Q: What does HISS+SOC give for a neutral C vacancy (site 1 of 3) in Sn2Si4C5Ge (P2) (24-atom cell)?
A: The calculated widest gap in the density of states around EF is 1.097 eV and the calculated E_gap (HOMO-LUMO) is 1.097 eV.

Task: estimate the HSE result for the (111) surface of Ag3Te (Pm-3m) (9.8 Å film).
Answer: calculated band gap 0.0 eV

Task: estimate the r²SCAN+D3(BJ) result for a neutral O vacancy (site 1 of 4) in Na2SVO4F3 (P-1) (44-atom cell).
Answer: net spin magnetisation per cell 8 μB and maximum atom-resolved spin moment 1.635 μB

Task: estimate the HSE result for the (001) facet of CsAgBr2 (No. 129) (10.1-Å-thick slab).
Answer: ionization energy 5.8 eV

Q: What does HSE give for the (101) surface of CoNi5 (P4/mmm) (4.8 Å film) (remark: doubtful: the cells may be in different spin or electronic states, so their differences needn't come from the stated change)?
A: The net magnetic moment μ is 1.1 μB/atom.

Task: estimate the MGGAC result for Np3Se4 (No. 220).
Answer: D(E) averaged from about 0.4 eV below to about 0.4 eV above EF 0.387 states/eV per atom, spin polarization near the Fermi level 48.13 % and maximum atom-resolved spin moment 4.088 μB

Task: estimate the HSE result for the (010) facet of scandium(III) telluride (No. 15) (6.1-Å-thick slab).
Answer: ionization energy 5.3 eV

Task: estimate the rVV10 result for the Sb_Sn defect (9-fold site) in Ca3Ni2Sn4 (No. 12) (site fraction 1/16) (remark: doubtful: it includes the strain energy of another functional's geometry).
Answer: substitution energy -0.3 eV

Task: estimate the HSE result for a (001) film of MgTaGe (about 14 Å thick (on the ordered crystal's own axes), with In for the outermost Mg).
Answer: workfunction 4.4 eV

Q: What does r²SCAN+D3(BJ) give for an isolated sheet of Sn3S2Se4 (No. 12) (1 monolayer)?
A: The ionization energy is 6.4 eV.

Task: estimate the PBEsol+DMFT result for MgSc3Ru2 (No. 123).
Answer: maximum long-time d-shell magnetic moment in the paramagnetic phase 0.066 μB, maximum instantaneous local moment of a d shell 1.432 μB and quasiparticle mass enhancement 1/Z 1.031

Q: What does GGA-PBEsol give for a film, in (111) orientation, of Cu3Sn (about 9 Å thick, with platinum in place of the outermost tin)?
A: The average nearest-neighbor distance ⟨dNN⟩ is 2.569 Å, the thickness excluding van der Waals radii is 6.331 Å and the substituent–host nearest-neighbor distance in the film is 2.565 Å.